DFT results

With PBEsol, we obtain for Si: silicon with 2 B added and 1 Si removed, structure d70c23 an energy relative to the starting structure of 0.23 eV.

With r2SCAN, we obtain for WS2: monolayer WS2 with 3 S removed, structure bf3dd2 an energy relative to the starting structure of -0.56 eV.

Calculations on defective GaN (Δn_F = +1, Δn_Mg = +1, Δn_H = +2, Δn_Ga = −1, Δn_N = −1, q = +1, config. 239588) with r2SCAN yield an energy relative to the starting structure of -0.10 eV.

Calculations on Ge: the Ge(001) surface with 1 Cl, 1 Ge, 1 S and 2 H added, structure 7456bf with PBEsol yield an energy relative to the starting structure of -0.19 eV.